Simulation summary

bare α-MoO3(010), ligand transfer O* + NbF5 → O-NbF4* + F*, which hands F to a top Mo atom (originally bonded to 6 O), 1.29 nm² cell by transition-state theory on ωB97M-V//r²SCAN+rVV10 (remark: not checked against measurements; a higher saddle may lie on the way; a lower path may exist; the slab may be too thin) => log10 of the rate of crossing the barrier in s⁻¹ (from the gas at 1 Torr, per free site, 150 °C) -7.1, log10 of the rate of crossing the barrier in s⁻¹ (from the gas at 1 Torr, per free site, 250 °C) -5.8, log10 of the rate of crossing the barrier in s⁻¹ (from the gas at 1 Torr, per free site, 350 °C) -4.8, log10 of the rate constant of crossing the barrier in s⁻¹ (from the adsorbed state, 150 °C) -2.3, log10 of the rate constant of crossing the barrier in s⁻¹ (from the adsorbed state, 250 °C) 0.4, log10 of the rate constant of crossing the barrier in s⁻¹ (from the adsorbed state, 350 °C) 2.2